According to r2SCAN on r2SCAN+rVV10 geometries, a C atom (in C12H31N4W; bonded to 3 H and N; 0.6 Å above the adsorbate-free surface's top heavy atom; one of 3 alike) of reacted W(NtBu)2(NMe2)2 (turned into C12H31N4W (with H from the slab, on O)) on OH-terminated amorphous Al₂O₃ (7.2 OH nm⁻²) (adsorption density 0.45 nm⁻²) (remark: one small patch, and a learned potential made the glass; the surface is metastable, as it has a lower form; other products may be lower) has a ground-state Bader charge of C of 0.33 e, a Q_Bader of C (final state, incl. core-hole charge) of -0.78 e, a Bader electron gain ΔN of the adsorbate in response to core ionization (overestimates the transferred charge) of 0.07 and a highest minus lowest initial-state C 1s core-level shift (CLS) among like atoms of 0.24 eV.

According to r2SCAN on r2SCAN+rVV10 geometries, a C atom (bonded to 3 H and Si; one of 3 alike) of intact adsorbed SiMe3F on pristine ruthenium (0001) substrate (adsorption density 0.99 nm⁻²) (remark: at best metastable, as a reacted form is lower) has a ground-state Bader charge of C of -0.82 e, a Q_Bader of C (final state, incl. core-hole charge) of -1.46 e, a Bader electron gain ΔN of the adsorbate in response to core ionization (overestimates the transferred charge) of 0.28 and a highest minus lowest initial-state C 1s core-level shift (CLS) among like atoms of 0.05 eV.

At the r2SCAN on r2SCAN+rVV10 geometries level, a C atom (in a molecule with no bond to the surface; bonded to 2 O and C) of intact adsorbed EtCOOH on α-cristobalite SiO₂(101) surface with 4.9 single silanol groups per nm² (adsorption density 0.61 nm⁻²) shows a ground-state Bader charge of C of 1.61 e, a Q_Bader of C (final state, incl. core-hole charge) of 0.48 e and a Bader electron gain ΔN of the adsorbate in response to core ionization (overestimates the transferred charge) of 0.10.

At the r2SCAN on r2SCAN+rVV10 geometries level, a C atom (in C8H10O2Ru; bonded to 3 H and C; one of 2 alike) of the adsorbed product of the step Ru(dmbd)(CO)3 → Ru(dmbd)(CO)2* + CO* (dmbd = 2,3-dimethylbutadiene) on pristine molybdenum (110) substrate (adsorption density 0.89 nm⁻²) (remark: the product may have lower forms; a charge-transfer final state, so the main line may lie higher) shows a Q_Bader of C (final state, incl. core-hole charge) of -1.12 e and a Bader electron gain ΔN of the adsorbate in response to core ionization (overestimates the transferred charge) of 0.75.